First-principles data

[ωB97M-V//r²SCAN+rVV10 with a CCSD(T) cluster correction] dimerized (100) face of Si0.5Ge0.5 (2×1 reconstruction, every dimer atom singly H-terminated), reaction Ge-H* + GeH4 → Ge-GeH3* + H2, 1.22 nm² surface unit cell (remark: not checked against measurements; one random arrangement of the alloy): reaction energy from the separated reactants to the adsorbed products = -0.43 eV, reaction energy from the separated reactants to the separated products = -0.41 eV, ΔE_des (gaseous product) = 0.02 eV
[rev-vdW-DF2] H loss from cyclo[CH(O)CH2CH2CHCHCH2CH2CH]* to the surface, giving cyclo[C(O)CH2CH2CHCHCH2CH2CH]* + H*, on Cu(111) (remark: not checked against measurements): reaction energy E_rxn, non-interacting separate adsorbates = -0.28 eV
[optB88-vdW//rev-vdW-DF2] surface decomposition of CCN* to C2* + N* on the Si termination of TiSi2(111) in the C54 phase (remark: not checked against measurements; the surface itself rearranges): reaction energy E_rxn, non-interacting separate adsorbates = -0.22 eV
[r²SCAN+rVV10//rev-vdW-DF2] the reaction CH3C(O)CHCCHCH* → CH3C(O)CHCCHC* + H* on Ir(111) (remark: not checked against measurements): reaction energy E_rxn, non-interacting separate adsorbates = 0.01 eV